Relaxed structures from a DFT study of the ligand transfer O* + TiF4 → O-TiF3* + F*, which hands F to a top Ga atom (originally bonded to 3 O) on bare β-Ga2O3(010)

They can include metastable forms and reference structures, such as a clean host or a free molecule. Learned potentials proposed many of the starting structures, and made any amorphous part.

A slab (F4Ga48O72Ti), relaxed in r2SCAN+rVV10 with the first 40 atoms held:
125
Lattice="11.595 0 0 -2.9132 11.8541 0 0 0 22.5" pbc="T T F"
O 1.456 0.069 6.014
O 7.253 0.069 6.014
O 1.499 3.641 6.036
O 7.296 3.641 6.036
O 4.134 3.983 6
O 9.931 3.983 6
O -1.263 7.878 6
O 4.535 7.878 6
O 1.372 8.219 6.035
O 7.17 8.219 6.035
O 1.416 11.791 6.014
O 7.213 11.791 6.014
Ga 1.415 1.8 6.404
Ga 7.213 1.8 6.404
Ga -0.049 4.481 6.366
Ga 5.748 4.481 6.366
Ga 2.92 7.38 6.366
Ga 8.718 7.38 6.366
Ga 1.456 10.06 6.404
Ga 7.253 10.06 6.404
Ga 4.34 0.983 7.488
Ga 10.137 0.983 7.488
Ga 3.006 4.064 7.471
Ga 8.803 4.064 7.471
Ga -0.135 7.796 7.471
Ga 5.663 7.796 7.471
Ga -1.469 10.877 7.488
Ga 4.329 10.877 7.488
O 0.099 5.854 7.574
O 5.896 5.854 7.574
O 2.772 6.006 7.574
O 8.57 6.006 7.574
O 0.068 2.008 7.723
O 5.866 2.008 7.723
O 2.818 2.07 7.684
O 8.616 2.07 7.684
O 0.053 9.79 7.684
O 5.85 9.79 7.684
O 2.803 9.852 7.723
O 8.6 9.852 7.723
O 4.187 4.072 9.048
O 1.49 0.006 9.085
O 4.288 0.017 9.116
O 7.29 -0.001 9.092
O 10.079 0.024 9.099
O 1.566 3.874 9.132
O 7.384 3.881 9.127
O 9.992 4.068 9.09
O -1.299 7.771 9.07
O 4.501 7.788 9.054
O 1.317 7.971 9.129
O 7.134 7.988 9.124
Ga 1.324 1.909 9.248
Ga 7.144 1.908 9.159
Ga 0.019 4.929 9.209
Ga 5.814 4.901 9.183
Ga 2.881 6.945 9.193
Ga 8.673 6.928 9.202
Ga 1.534 9.958 9.252
Ga 7.344 9.963 9.251
Ga 5.699 7.838 10.54
Ga 10.15 0.998 10.632
O 5.875 1.939 10.593
Ga 3.021 4.027 10.553
Ga 8.838 4.051 10.608
Ga -0.105 7.827 10.563
O 0.108 9.795 10.644
O 5.913 9.817 10.648
Ga -1.428 10.843 10.596
Ga 4.354 10.815 10.605
Ga 4.3 0.985 10.67
O 2.77 2.046 10.691
O 8.572 2.065 10.66
O 2.827 5.924 10.692
O 5.902 5.928 10.673
O 8.682 5.943 10.738
O 2.731 9.992 10.731
O 0.158 1.866 10.755
O 0.014 5.895 10.755
O 8.51 10.077 10.757
Ga 7.094 1.895 11.977
O 4.313 3.97 12.035
O 4.435 7.886 12.022
O 7.345 0.009 12.146
O 1.553 3.853 12.131
O 7.368 3.865 12.145
O -1.342 7.981 12.09
O 1.417 7.992 12.126
O 7.189 8.032 12.079
O 10.032 3.834 12.232
O -1.276 11.77 12.217
O 4.344 0.075 12.316
O 10.005 0.17 12.297
Ga 1.416 1.855 12.327
Ga 5.819 5.002 12.29
Ga 2.92 6.873 12.308
Ga 8.71 6.977 12.314
Ga -0.005 4.89 12.361
Ga 1.688 9.959 12.386
Ga 7.364 10.03 12.368
Ga 2.995 4.102 13.387
Ga 0.013 7.713 13.4
Ga 5.758 7.791 13.355
Ga -1.423 10.37 13.407
Ga 10.252 1.568 13.463
O 6.102 2.025 13.555
Ga 8.633 4.227 13.557
Ga 4.414 10.694 13.611
Ga 4.431 1.23 13.746
O 2.958 2.274 13.741
O 5.867 6.057 13.748
O 5.883 9.624 13.671
O 0.3 1.97 13.805
O 2.934 5.832 13.785
O 0.048 5.986 13.794
O 8.747 5.972 13.799
O 0.132 9.556 13.777
O 8.545 9.929 13.787
O 2.838 9.955 13.802
O 8.775 2.389 14.183
F 7.739 0.158 14.936
F 7.144 3.842 15.141
Ti 7.089 1.988 15.165
F 5.14 1.035 15.463
F 7.123 1.892 16.916

A slab (F4Ga48O72Ti), relaxed in r2SCAN+rVV10 with the first 40 atoms held:
125
Lattice="11.595 0 0 -2.9132 11.8541 0 0 0 22.5" pbc="T T F"
O 1.456 0.069 6.014
O 7.253 0.069 6.014
O 1.499 3.641 6.036
O 7.296 3.641 6.036
O 4.134 3.983 6
O 9.931 3.983 6
O -1.263 7.878 6
O 4.535 7.878 6
O 1.372 8.219 6.035
O 7.17 8.219 6.035
O 1.416 11.791 6.014
O 7.213 11.791 6.014
Ga 1.415 1.8 6.404
Ga 7.213 1.8 6.404
Ga -0.049 4.481 6.366
Ga 5.748 4.481 6.366
Ga 2.92 7.38 6.366
Ga 8.718 7.38 6.366
Ga 1.456 10.06 6.404
Ga 7.253 10.06 6.404
Ga 4.34 0.983 7.488
Ga 10.137 0.983 7.488
Ga 3.006 4.064 7.471
Ga 8.803 4.064 7.471
Ga -0.135 7.796 7.471
Ga 5.663 7.796 7.471
Ga -1.469 10.877 7.488
Ga 4.329 10.877 7.488
O 0.099 5.854 7.574
O 5.896 5.854 7.574
O 2.772 6.006 7.574
O 8.57 6.006 7.574
O 0.068 2.008 7.723
O 5.866 2.008 7.723
O 2.818 2.07 7.684
O 8.616 2.07 7.684
O 0.053 9.79 7.684
O 5.85 9.79 7.684
O 2.803 9.852 7.723
O 8.6 9.852 7.723
O 1.49 0.011 9.087
O 4.289 0.013 9.091
O 10.085 0.014 9.088
O 1.561 3.877 9.134
O 7.373 3.878 9.132
O 4.185 4.061 9.064
O 9.985 4.072 9.081
O -1.302 7.781 9.062
O 4.488 7.781 9.052
O 1.32 7.972 9.131
O 7.114 7.978 9.114
O 4.373 11.852 9.102
Ga 1.323 1.913 9.24
Ga 7.133 1.906 9.21
Ga 0.01 4.929 9.205
Ga 5.81 4.905 9.186
Ga 2.874 6.93 9.2
Ga 8.669 6.941 9.191
Ga 1.54 9.953 9.248
Ga 7.338 9.954 9.246
Ga 5.679 7.831 10.542
Ga 4.323 1.012 10.602
Ga 10.128 1.008 10.603
Ga 3.008 4.018 10.563
Ga 8.819 4.055 10.592
Ga -0.113 7.842 10.558
O 0.108 9.816 10.646
O 5.904 9.807 10.641
Ga -1.445 10.842 10.594
Ga 4.351 10.825 10.628
O 0.135 1.885 10.736
O 5.926 1.911 10.701
O 2.766 2.056 10.688
O 8.572 2.07 10.671
O 0.021 5.916 10.733
O 2.83 5.911 10.711
O 5.84 5.912 10.692
O 8.639 5.949 10.714
O 2.718 10.015 10.735
O 8.522 10.017 10.735
O 4.414 7.897 12.019
O 1.499 3.856 12.148
O 4.277 3.882 12.119
O -1.364 7.98 12.067
O 1.377 8.009 12.104
O 7.153 8.014 12.077
O 10.03 0.083 12.217
Ga 7.189 1.874 12.158
O 7.296 3.868 12.156
O 10 3.925 12.182
O -1.317 11.798 12.208
O 4.436 11.826 12.191
O 4.299 0.134 12.256
Ga 1.318 1.871 12.31
Ga -0.047 4.943 12.345
Ga 5.77 4.985 12.307
Ga 2.886 6.917 12.304
Ga 8.691 6.974 12.292
Ga 7.335 9.989 12.338
Ga 1.64 9.991 12.366
Ga 4.39 1.523 13.423
Ga 2.899 4.158 13.421
Ga -0.023 7.744 13.392
Ga 5.726 7.777 13.368
Ga -1.468 10.412 13.412
Ga 10.214 1.403 13.46
Ga 8.606 4.229 13.508
Ga 4.361 10.659 13.648
O 8.618 2.207 13.732
O 5.849 9.603 13.685
O 0.221 1.936 13.806
O 6.09 1.912 13.778
O 2.871 2.334 13.847
O 2.905 5.886 13.785
O 0.047 6.018 13.791
O 5.817 6.043 13.763
O 8.729 5.981 13.773
O 0.088 9.588 13.752
O 2.779 9.916 13.781
O 8.507 9.939 13.777
F 7.582 0.054 15.049
F 7.491 3.854 15.158
Ti 7.313 1.981 15.366
F 5.919 1.905 16.436
F 8.712 1.871 16.444

A slab (F4Ga48O72Ti), relaxed in r2SCAN+rVV10 with the first 40 atoms held:
125
Lattice="11.595 0 0 -2.9132 11.8541 0 0 0 22.5" pbc="T T F"
O 1.456 0.069 6.014
O 7.253 0.069 6.014
O 1.499 3.641 6.036
O 7.296 3.641 6.036
O 4.134 3.983 6
O 9.931 3.983 6
O -1.263 7.878 6
O 4.535 7.878 6
O 1.372 8.219 6.035
O 7.17 8.219 6.035
O 1.416 11.791 6.014
O 7.213 11.791 6.014
Ga 1.415 1.8 6.404
Ga 7.213 1.8 6.404
Ga -0.049 4.481 6.366
Ga 5.748 4.481 6.366
Ga 2.92 7.38 6.366
Ga 8.718 7.38 6.366
Ga 1.456 10.06 6.404
Ga 7.253 10.06 6.404
Ga 4.34 0.983 7.488
Ga 10.137 0.983 7.488
Ga 3.006 4.064 7.471
Ga 8.803 4.064 7.471
Ga -0.135 7.796 7.471
Ga 5.663 7.796 7.471
Ga -1.469 10.877 7.488
Ga 4.329 10.877 7.488
O 0.099 5.854 7.574
O 5.896 5.854 7.574
O 2.772 6.006 7.574
O 8.57 6.006 7.574
O 0.068 2.008 7.723
O 5.866 2.008 7.723
O 2.818 2.07 7.684
O 8.616 2.07 7.684
O 0.053 9.79 7.684
O 5.85 9.79 7.684
O 2.803 9.852 7.723
O 8.6 9.852 7.723
O 4.176 4.091 9.044
O -1.353 7.807 9.046
O 4.46 7.787 9.044
O 4.293 0.002 9.107
O 10.1 0.014 9.11
O 1.541 3.88 9.137
O 7.362 3.883 9.112
O 9.981 4.089 9.054
O 7.087 7.985 9.107
O 4.37 11.822 9.126
O -1.41 11.852 9.084
Ga 0 4.93 9.2
Ga 5.805 4.91 9.185
Ga 2.846 6.935 9.198
Ga 8.624 6.935 9.193
O 1.284 7.989 9.157
Ga 1.552 9.956 9.178
Ga 7.328 9.965 9.244
Ga 1.322 1.907 9.271
Ga 7.145 1.886 9.255
Ga 2.999 4.005 10.534
Ga 8.785 4.028 10.543
Ga -0.23 7.824 10.538
Ga 5.651 7.826 10.526
Ga 4.323 1.045 10.623
O 2.79 2.065 10.607
O 8.564 2.059 10.637
Ga -1.493 10.885 10.604
Ga 10.089 1.005 10.662
O 5.944 1.868 10.736
O 2.782 5.926 10.708
O 5.843 5.93 10.684
O 0.056 5.964 10.71
O 8.683 5.966 10.721
O 0.073 9.789 10.666
O 5.901 9.781 10.664
O 2.751 9.954 10.681
O 8.543 9.955 10.733
Ga 4.37 10.844 10.683
O 0.141 1.804 10.773
O 4.224 3.961 12.037
O 10.042 3.957 12.023
O 4.428 7.886 12.043
Ga 1.451 10.005 12.026
O 1.433 3.81 12.136
O 7.277 3.89 12.074
O 7.212 7.965 12.106
O 4.276 0.003 12.218
O -1.261 7.949 12.195
O -1.318 11.811 12.214
O 7.043 11.836 12.223
Ga -0.036 4.949 12.295
Ga 5.763 4.955 12.292
Ga 2.941 6.855 12.321
Ga 8.756 6.924 12.346
O 1.521 8.128 12.345
Ga 7.362 9.925 12.329
O 4.337 11.79 12.294
Ga 7.012 1.924 12.379
Ga 1.134 1.873 12.458
Ga 2.893 4.07 13.365
Ga 8.714 4.13 13.352
Ga 5.77 7.696 13.359
Ga 0.122 7.675 13.536
Ga -1.517 10.527 13.467
Ga 4.241 1.239 13.639
Ga 9.93 1.145 13.69
O 2.728 2.246 13.71
O 8.541 2.326 13.661
O 5.885 9.493 13.706
O 5.828 1.956 13.785
O 2.842 5.802 13.777
O -0.006 5.93 13.792
O 8.676 5.85 13.789
O 5.771 5.978 13.779
O 0.109 9.738 13.826
O 8.536 9.849 13.797
Ga 4.685 10.825 13.805
O -0.005 1.703 13.891
O 3.033 10.217 14.406
F 8.774 0.029 14.816
F 0.916 11.838 15.061
F 1.217 8.13 15.224
Ti 1.522 9.998 15.243
F 1.632 10.14 16.984

A slab (F4Ga48O72Ti), relaxed in r2SCAN+rVV10 with the first 40 atoms held:
125
Lattice="11.595 0 0 -2.9132 11.8541 0 0 0 22.5" pbc="T T F"
O 1.456 0.069 6.014
O 7.253 0.069 6.014
O 1.499 3.641 6.036
O 7.296 3.641 6.036
O 4.134 3.983 6
O 9.931 3.983 6
O -1.263 7.878 6
O 4.535 7.878 6
O 1.372 8.219 6.035
O 7.17 8.219 6.035
O 1.416 11.791 6.014
O 7.213 11.791 6.014
Ga 1.415 1.8 6.404
Ga 7.213 1.8 6.404
Ga -0.049 4.481 6.366
Ga 5.748 4.481 6.366
Ga 2.92 7.38 6.366
Ga 8.718 7.38 6.366
Ga 1.456 10.06 6.404
Ga 7.253 10.06 6.404
Ga 4.34 0.983 7.488
Ga 10.137 0.983 7.488
Ga 3.006 4.064 7.471
Ga 8.803 4.064 7.471
Ga -0.135 7.796 7.471
Ga 5.663 7.796 7.471
Ga -1.469 10.877 7.488
Ga 4.329 10.877 7.488
O 0.099 5.854 7.574
O 5.896 5.854 7.574
O 2.772 6.006 7.574
O 8.57 6.006 7.574
O 0.068 2.008 7.723
O 5.866 2.008 7.723
O 2.818 2.07 7.684
O 8.616 2.07 7.684
O 0.053 9.79 7.684
O 5.85 9.79 7.684
O 2.803 9.852 7.723
O 8.6 9.852 7.723
O 4.182 4.086 9.037
O 4.475 7.778 9.046
O 4.297 0.008 9.113
O 10.101 0.014 9.108
O 1.543 3.872 9.131
O 7.366 3.891 9.095
O 9.977 4.089 9.055
O -1.314 7.811 9.077
O 7.096 7.979 9.11
O -1.417 11.816 9.121
O 4.382 11.834 9.109
Ga 7.129 1.895 9.231
Ga 0.002 4.929 9.193
Ga 5.808 4.918 9.186
Ga 2.854 6.945 9.191
Ga 8.654 6.956 9.191
O 1.301 7.994 9.158
Ga 1.549 9.96 9.205
Ga 7.354 9.96 9.243
Ga 1.313 1.876 9.252
Ga 3.002 4.02 10.512
Ga 8.764 4.052 10.532
Ga 5.656 7.809 10.536
Ga 4.317 1.044 10.634
Ga 10.085 1.03 10.642
O 8.528 2.049 10.646
O 2.761 2.065 10.634
Ga -0.169 7.848 10.585
O 0.108 1.874 10.746
O 5.921 1.911 10.687
O 2.753 5.928 10.695
O 5.844 5.914 10.698
O 0.057 5.954 10.71
O 8.682 5.987 10.721
O 0.157 9.794 10.728
O 5.922 9.767 10.669
O 2.814 9.936 10.665
O 8.566 9.907 10.716
Ga -1.442 10.813 10.669
Ga 4.418 10.855 10.652
O 7.339 3.921 12.037
O 10.039 3.906 11.987
O 4.192 3.99 12.019
O 4.386 7.869 12.02
O 1.444 3.773 12.149
Ga 1.693 10.034 12.126
O 4.273 0.056 12.236
Ga -0.043 4.872 12.233
O -1.269 7.897 12.232
O 7.163 7.971 12.151
O 6.988 11.826 12.159
O -1.323 11.851 12.166
Ga 1.302 1.853 12.287
Ga 7.079 1.942 12.28
Ga 5.773 4.905 12.304
Ga 2.89 6.861 12.306
O 1.409 8.099 12.339
Ga 7.382 9.915 12.286
O 4.292 11.793 12.259
Ga 8.71 6.93 12.35
Ga 8.752 4.127 13.349
Ga 2.897 4.085 13.378
Ga 5.69 7.674 13.384
Ga 0.034 7.45 13.499
Ga 4.353 1.333 13.633
O 5.859 2.231 13.606
Ga 9.854 0.996 13.707
O 2.76 2.246 13.722
O 8.629 2.323 13.665
Ga 4.421 10.7 13.732
O 0.004 5.722 13.806
O 2.812 5.822 13.775
O 8.701 5.845 13.789
O 5.761 5.948 13.773
O 5.691 9.441 13.8
O 8.464 9.977 13.755
Ga -2.008 11.334 13.823
O 0.077 1.212 13.927
O 2.579 10.151 13.931
O -0.409 10.924 14.675
F 5.62 11.833 14.729
F 0.533 8.501 14.941
Ti 1.14 10.393 15.228
F 4.624 0.389 15.281
F 1.357 10.149 16.952

A slab (F4Ga48O72Ti), relaxed in r2SCAN+rVV10 with the first 40 atoms held:
125
Lattice="11.595 0 0 -2.9132 11.8541 0 0 0 22.5" pbc="T T F"
O 1.456 0.069 6.014
O 7.253 0.069 6.014
O 1.499 3.641 6.036
O 7.296 3.641 6.036
O 4.134 3.983 6
O 9.931 3.983 6
O -1.263 7.878 6
O 4.535 7.878 6
O 1.372 8.219 6.035
O 7.17 8.219 6.035
O 1.416 11.791 6.014
O 7.213 11.791 6.014
Ga 1.415 1.8 6.404
Ga 7.213 1.8 6.404
Ga -0.049 4.481 6.366
Ga 5.748 4.481 6.366
Ga 2.92 7.38 6.366
Ga 8.718 7.38 6.366
Ga 1.456 10.06 6.404
Ga 7.253 10.06 6.404
Ga 4.34 0.983 7.488
Ga 10.137 0.983 7.488
Ga 3.006 4.064 7.471
Ga 8.803 4.064 7.471
Ga -0.135 7.796 7.471
Ga 5.663 7.796 7.471
Ga -1.469 10.877 7.488
Ga 4.329 10.877 7.488
O 0.099 5.854 7.574
O 5.896 5.854 7.574
O 2.772 6.006 7.574
O 8.57 6.006 7.574
O 0.068 2.008 7.723
O 5.866 2.008 7.723
O 2.818 2.07 7.684
O 8.616 2.07 7.684
O 0.053 9.79 7.684
O 5.85 9.79 7.684
O 2.803 9.852 7.723
O 8.6 9.852 7.723
O 4.188 4.087 9.035
O 4.484 7.783 9.047
O 4.293 0.009 9.11
O 10.098 0.01 9.09
O 1.554 3.874 9.113
O 7.368 3.891 9.101
O 9.976 4.079 9.069
O -1.308 7.801 9.094
O 7.107 7.979 9.124
O -1.418 11.816 9.117
O 4.376 11.832 9.118
Ga 1.328 1.879 9.233
Ga 7.131 1.895 9.226
Ga 0.005 4.919 9.189
Ga 5.812 4.92 9.19
Ga 8.661 6.941 9.203
Ga 2.86 6.959 9.182
O 1.298 7.991 9.152
Ga 1.544 9.958 9.2
Ga 7.352 9.954 9.251
Ga 3.008 4.042 10.51
Ga 5.661 7.82 10.544
Ga 4.327 1.039 10.633
Ga 10.105 1.054 10.583
O 2.777 2.072 10.629
O 8.531 2.052 10.645
Ga 8.765 4.038 10.553
Ga -0.152 7.825 10.609
O 0.132 1.892 10.726
O 5.92 1.922 10.678
O 0.026 5.917 10.719
O 2.745 5.938 10.676
O 5.867 5.922 10.698
O 8.689 5.966 10.739
O 0.139 9.792 10.722
O 5.913 9.796 10.677
O 2.792 9.94 10.669
O 8.523 9.95 10.745
Ga -1.465 10.802 10.66
Ga 4.393 10.867 10.681
O 4.21 4.032 12.007
O 4.368 7.872 12.007
O 1.489 3.795 12.112
O 10.044 3.806 12.06
O 7.351 3.907 12.067
Ga 1.626 10.021 12.103
O -1.295 11.847 12.142
O 4.285 0.074 12.232
O 9.918 0.09 12.166
Ga 1.424 1.867 12.229
Ga -0.043 4.826 12.234
O -1.294 7.893 12.237
O 7.15 7.998 12.153
Ga 7.042 1.916 12.278
Ga 5.79 4.936 12.317
Ga 2.871 6.864 12.29
O 1.346 8.04 12.269
Ga 7.281 9.978 12.327
O 4.286 11.806 12.286
Ga 8.682 6.947 12.354
Ga 2.928 4.107 13.377
Ga 8.721 4.134 13.4
Ga 5.671 7.741 13.377
Ga 10.082 1.36 13.472
Ga 0.003 7.407 13.494
Ga 4.386 1.332 13.649
O 5.856 2.288 13.599
O 2.811 2.272 13.696
O 5.66 9.556 13.675
O 8.634 2.32 13.817
O -0.02 5.677 13.804
O 2.799 5.842 13.772
O 8.69 5.858 13.793
O 5.762 6.009 13.769
O 8.401 10.072 13.765
Ga 4.255 10.717 13.809
Ga -2.008 11.367 13.791
O 0.235 1.348 13.857
O 2.429 10.052 13.863
O -0.471 10.918 14.697
F 0.447 8.468 14.929
Ti 1.08 10.364 15.221
F 4.581 0.353 15.256
F 4.484 11.67 15.256
F 1.304 10.089 16.936
